DFT results

Formula & Space group & Theory & Position of the reflectivity dip [nm] & dip reflectance [%] \\
\hline
Mn$_4$CrTi$_3$ & P4/mmm & r2SCAN meta-GGA & 560 & 44 \\
Ba3Pd4Zn2 & C2/m & r2SCAN meta-GGA & 520 & 42 \\
MgTiRhZn & P4mm & r2SCAN meta-GGA & 670 & 48 \\
CuP & Cmcm & r2SCAN meta-GGA & 650 & 33 \\